Calculated properties

We ran LDA on PtAuAg2(11-20) surface in P-6m2, hexagonal (7.0 Å film) and found that its work function is 4.73 eV.
When LaAuAlGa5 in P4mm, tetragonal is calculated with r²SCAN, the calculated band gap is 0.00 eV.
We ran BEEF-vdW on NbPtSi(010) surface in Pnma, orthorhombic (7.6 Å film) and found that its density of states within about 0.2 eV of the Fermi level is 0.862 states/eV per atom.
When Sb_Sn in ordered CaSn0.75Ge0.25N2 in R-3m, rhombohedral (1 in 6) is calculated with r²SCAN (remark: doubtful), the substitution energy is 2.04 eV.
When Zr3Pd4P4 in Immm, orthorhombic is calculated with r²SCAN, the density of states within about 0.4 eV of the Fermi level is 0.362 states/eV per atom.
We ran N12-SX on RbNbCl6(11-20) surface in R-3, rhombohedral (14.1 Å film) and found that its ionization energy is 8.34 eV.
When Hf6PdCu in C2/m, monoclinic is calculated with r²SCAN, the lattice constant a is 6.318 Å, the lattice constant b is 6.317 Å and the lattice constant c is 8.522 Å.
When neutral W_i in 2H-tungsten ditelluride (24-atom cell, Te-rich) is calculated with rev-vdW-DF2, the formation energy is 3.46 eV.
When a neutral Pt-on-Al antisite (next to 6 Al and 6 Cu) in PtCu3Al3 in R3m (28-atom cell) is calculated with r²SCAN, the mean outward shift of the defect site's first shell of neighbours is 0.032 Å and the largest shift of a host atom is 0.068 Å.
We ran PBEsol on the (100) surface of CdZn4O5 in I-4 (14.7 Å film) and found that its surface energy is 1.43 J/m2.
We ran SCAN on Pb_Sn in VSnO2 in R-3m, rhombohedral (25% Pb) and found that its density of states within about 0.4 eV of the Fermi level is 0.389 states/eV per atom, its spin polarisation near the Fermi level is 72.49 %, its net spin moment of the cell is 7.803 μB and its largest spin moment on one atom is 1.825 μB.
When the (110) surface of Sc8C2N3 in C2/m (16.6 Å film) is calculated with LDA, the density of states within about 0.2 eV of the Fermi level is 0.727 states/eV per atom.
When a thin (311)-oriented layer of nickel disilicide (about 15 Å thick, with Ge for the outermost Si) is calculated with BEEF-vdW, the density of states within about 0.2 eV of the Fermi level is 0.203 states/eV per atom.
When a free-standing 2D crystal of HfPt2Se3Te3 in Cm, monoclinic (1 layer) is calculated with rVV10 (remark: doubtful: the gap is so narrow that the bands may be crossed or inverted), the calculated smallest direct gap is 0.392 eV.
We ran r2SCAN+SOC on BaPt2Al2(100) surface in P4/nmm, tetragonal (4.4 Å film) and found that its density of states within about 0.2 eV of the Fermi level is 0.389 states/eV per atom.
When ordered CdS0.6Se0.4(100) surface in Immm, orthorhombic (5.8 Å film) is calculated with PET-MAD-S 1.6 (machine-learned potential), the surface energy is 0.82 J/m2.
We ran HISS on neutral v_Sr (site 1 of 3) in ordered Sr0.75Ca0.25FeO3 in Amm2, orthorhombic (40-atom cell) (remark: doubtful) and found that its net spin moment of the cell is 30 μB.
When AuCu2(110) surface in I4/mmm, tetragonal (4.3 Å film) is calculated with WC (remark: doubtful: it includes the strain energy of another functional's geometry), the surface energy is 1.61 J/m2.
We ran r²SCAN on Zn2In3(100) surface in P4/mbm, tetragonal (10.8 Å film) and found that its calculated band gap is 0.00 eV.
We ran PBEsol on In substituting for Sn (site 1 of 2) in MgGeSn2O6 in R3 (1 in 8) and found that its net spin moment of the cell is 0.994 μB and its largest spin moment on one atom is 0.093 μB.
We ran r2SCAN+SOC on neutral Rh_Ir in NbIr2Rh in P4/mmm, tetragonal (32-atom cell, from the pure elements) and found that its formation energy is 0.12 eV.
When LuAu3 in Pmmn, orthorhombic is calculated with HSE06, the bulk modulus is 117 GPa.
We ran r²SCAN on HfCoGe(100) surface in Pnma, orthorhombic (6.4 Å film) and found that its density of states within about 0.2 eV of the Fermi level is 0.677 states/eV per atom.
We ran HSE06 on Cd substituting for Ta (6-fold site) in Ta3B2 in P4/mbm (1 in 24) and found that its density of states within about 0.4 eV of the Fermi level is 0.246 states/eV per atom.
We ran WC on O_F (1-fold site) in cesium tetrafluoroantimonate(III) in C2, monoclinic (1 in 16) and found that its net spin moment of the cell is 1 μB and its largest spin moment on one atom is 0.371 μB.
We ran PBEsol on the (010) surface of Ga4AlAsSb4 in Cm (4.3 Å film) and found that its surface energy is 0.48 J/m2.
We ran MACE-MPA-0+D3(BJ) (machine-learned potential) on a free-standing 2D crystal of germanium phosphide in P-3m1, trigonal (1 layer) and found that its cleavage energy is 0.61 J/m2.
When As substituting for S (2-fold site) in NaBS2 in R-3c (1 in 24) is calculated with HSE06, the lattice constant a is 15.26 Å, the lattice constant c is 7.559 Å, the mean distance from the doped site to its 2 nearest neighbours is 2.006 Å and the change in volume per atom is 0.843 %.
We ran PBEsol on NaOsO3 in Pnma, orthorhombic and found that its lowest optical phonon at the zone centre (negative if imaginary) is 77.75 cm⁻¹.
When Bi2Sb4S4Te5 in Cm, monoclinic is calculated with PET-MAD-S 1.6+D3(BJ) (machine-learned potential), the volume is 29.9 Å³/atom.
When Al substituting for Zn in Mg2ScZn in P4mm (1 in 8) is calculated with PBEsol, the density of states within about 0.4 eV of the Fermi level is 0.678 states/eV per atom.
When MnCo4(110) surface in I4/m, tetragonal (11.6 Å film) is calculated with LDA, the work function is 4.77 eV.